With HSE06, on the structure from r²SCAN, we obtain for HfO(ClO<sub>2</sub>)<sub>2</sub> (space group C222) an ion-clamped dielectric constant from the HSE06 hybrid functional of 2.84. Calculations on LiYF4 (space group I41/a) with HSE06, on the structure from r²SCAN+rVV10 yield an ion-clamped dielectric constant from the HSE06 hybrid functional of 2.18. With HSE06, on the structure from r²SCAN, we obtain for Sc(CN<sub>2</sub>)F (space group Pmmm) an ion-clamped dielectric constant from the HSE06 hybrid functional of 3.34. With HSE06, on the structure from r²SCANh, we obtain for K<sub>2</sub>HfAs<sub>2</sub>O<sub>6</sub> (space group R-3m) an ion-clamped dielectric constant from the HSE06 hybrid functional of 3.27. With HSE06, on the structure from r²SCAN, we obtain for silver niobate (space group R3c) an ion-clamped dielectric constant from the HSE06 hybrid functional of 5.44. Calculations on NaIn(SeO<sub>3</sub>)<sub>2</sub> (space group Pnma) with HSE06, on the structure from r²SCAN yield an ion-clamped dielectric constant from the HSE06 hybrid functional of 3.08. Calculations on RbClO2 (space group Cmcm) with HSE06, on the structure from r²SCAN yield an ion-clamped dielectric constant from the HSE06 hybrid functional of 2.38. With HSE06, on the structure from r²SCAN, we obtain for CaLuO(BO<sub>3</sub>) (space group P2<sub>1</sub>/m) an ion-clamped dielectric constant from the HSE06 hybrid functional of 3.03. With HSE06, on the structure from r²SCAN, we obtain for strontium stannate (space group Imma) an ion-clamped dielectric constant from the HSE06 hybrid functional of 3.80. With HSE06, on the structure from r²SCAN+rVV10, we obtain for aluminum fluoride (space group Fd-3m) an ion-clamped dielectric constant from the HSE06 hybrid functional of 1.68. In the lab, LiF (Fm-3m) shows an electronic permittivity of 1.92 (square of refractive index). With HSE06, on the structure from r²SCAN, we obtain for LiF (space group Fm-3m) an ion-clamped dielectric constant from the HSE06 hybrid functional of 1.97. Calculations on LiZnNb<sub>3</sub>O<sub>9</sub> (space group P3c1) with HSE06, on the structure from r²SCAN yield an ion-clamped dielectric constant from the HSE06 hybrid functional of 4.85. Calculations on TlPaO<sub>3</sub> (space group Pm-3m) with HSE06, on the structure from r²SCAN yield an ion-clamped dielectric constant from the HSE06 hybrid functional of 5.13. With HSE06, on the structure from r²SCAN, we obtain for Cs<sub>2</sub>RbTlF<sub>6</sub> (space group Fm-3m) an ion-clamped dielectric constant from the HSE06 hybrid functional of 2.18. Calculations on BaRe2O8 (space group I-4) with HSE06, on the structure from r²SCAN yield an ion-clamped dielectric constant from the HSE06 hybrid functional of 2.68. Calculations on potassium magnesium phosphate (space group Pna2<sub>1</sub>) with HSE06, on the structure from r²SCAN+rVV10 yield an ion-clamped dielectric constant from the HSE06 hybrid functional of 2.27. Calculations on ZnPtS<sub>2</sub> (space group P4<sub>2</sub>/mmc) with HSE06, on the structure from r²SCAN yield an ion-clamped dielectric constant from the HSE06 hybrid functional of 7.20. With HSE06, on the structure from r²SCAN, we obtain for inverse perovskite lithium barium fluoride an ion-clamped dielectric constant from the HSE06 hybrid functional of 2.44. Calculations on ZnAu2Cl4 (space group P42/nnm) with HSE06, on the structure from r²SCAN+rVV10 yield an ion-clamped dielectric constant from the HSE06 hybrid functional of 3.66. Calculations on SiB<sub>2</sub>O<sub>5</sub> (space group R32) with HSE06, on the structure from r²SCAN+rVV10 yield an ion-clamped dielectric constant from the HSE06 hybrid functional of 2.02. With HSE06, on the structure from r²SCAN, we obtain for NaAu(CN)2 (space group R-3m, no. 166) an ion-clamped dielectric constant from the HSE06 hybrid functional of 3.22. With HSE06, on the structure from r²SCAN, we obtain for NaSb(CO<sub>3</sub>)<sub>2</sub> (space group R-3) an ion-clamped dielectric constant from the HSE06 hybrid functional of 3.42. Calculations on CuZnP (space group F-43m) with HSE06, on the structure from r²SCAN yield an ion-clamped dielectric constant from the HSE06 hybrid functional of 14.68. With HSE06, on the structure from r²SCAN, we obtain for rhombohedral beta-copper(I) thiocyanate an ion-clamped dielectric constant from the HSE06 hybrid functional of 4.02. With HSE06, on the structure from r²SCAN+rVV10, we obtain for potassium metaborate (space group R-3c) an ion-clamped dielectric constant from the HSE06 hybrid functional of 2.30. With HSE06, on the structure from r²SCAN+rVV10, we obtain for RbCl<sub>3</sub> (space group R-3m) an ion-clamped dielectric constant from the HSE06 hybrid functional of 3.28. Calculations on ThZr(CN<sub>2</sub>)N<sub>2</sub> (space group R3m) with HSE06, on the structure from r²SCAN yield an ion-clamped dielectric constant from the HSE06 hybrid functional of 5.33. Calculations on zinc-blende GeSi (space group F-43m) with HSE06, on the structure from r²SCAN+rVV10 yield an ion-clamped dielectric constant from the HSE06 hybrid functional of 12.26. Calculations on strontium tetrafluoroborate (space group I4/m) with HSE06, on the structure from r²SCAN+rVV10 yield an ion-clamped dielectric constant from the HSE06 hybrid functional of 1.68. With HSE06, on the structure from r²SCAN, we obtain for dolomite (calcium magnesium carbonate) an ion-clamped dielectric constant from the HSE06 hybrid functional of 2.59. Calculations on cubic potassium hexafluorosilicate with HSE06, on the structure from r²SCAN+rVV10 yield an ion-clamped dielectric constant from the HSE06 hybrid functional of 1.87. Calculations on KCaLu(CN<sub>2</sub>)F<sub>4</sub> (space group Pnma) with HSE06, on the structure from r²SCAN yield an ion-clamped dielectric constant from the HSE06 hybrid functional of 2.33.